Calculated properties

- gas-phase reaction Ni(Me-amd)2 + H2O → Ni(OH)(Me-amd) + HMe-amd, Me-amd: N,N'-dimethylacetamidinato: transition-state theory on ωB97M(2)//PBE0-D3(BJ) (remark: not checked against measurements; the saddle lies below the separated products; far from the other functionals; the products need a change of spin; the barrier from the reactants' complex may be much higher) log10 of the pseudo-first-order rate constant in s⁻¹ at 100 Pa of co-reactant and 200 °C -4.0, log10 of the pseudo-first-order rate constant in s⁻¹ at 100 Pa of co-reactant and 300 °C -2.7, log10 of the pseudo-first-order rate constant in s⁻¹ at 100 Pa of co-reactant and 400 °C -1.8
- gas-phase reaction VOCl3 + H2O → VOCl2(OH) + HCl: transition-state theory on PBE0-D3(BJ) (remark: not checked against measurements; the barrier from the reactants' complex may be much higher) log10 of the pseudo-first-order rate constant in s⁻¹ at 100 Pa of co-reactant and 200 °C -3.3, log10 of the pseudo-first-order rate constant in s⁻¹ at 100 Pa of co-reactant and 300 °C -2.2, log10 of the pseudo-first-order rate constant in s⁻¹ at 100 Pa of co-reactant and 400 °C -1.4
- gas-phase reaction Sb(OiPr)3 + H2O → Sb(OH)(OiPr)2 + iPrOH: transition-state theory on ωB97M(2)//PBE0-D3(BJ) (remark: not checked against measurements; the barrier from the reactants' complex may be much higher) log10 of the pseudo-first-order rate constant in s⁻¹ at 100 Pa of co-reactant and 200 °C -2.6, log10 of the pseudo-first-order rate constant in s⁻¹ at 100 Pa of co-reactant and 300 °C -1.9, log10 of the pseudo-first-order rate constant in s⁻¹ at 100 Pa of co-reactant and 400 °C -1.3
- the gas-phase reaction Cu(Me-amd)2 + H2O → Cu(OH)(Me-amd) + HMe-amd, Me-amd: N,N'-dimethylacetamidinato: transition-state theory on r2SCAN-D4//PBE0-D3(BJ) (remark: not checked against measurements; the saddle lies below the separated products; the reactants first form a complex; the barrier from the reactants' complex may be much higher) log10 of the pseudo-first-order rate constant in s⁻¹ at 100 Pa of co-reactant and 200 °C 3.0, log10 of the pseudo-first-order rate constant in s⁻¹ at 100 Pa of co-reactant and 300 °C 2.9, log10 of the pseudo-first-order rate constant in s⁻¹ at 100 Pa of co-reactant and 400 °C 2.8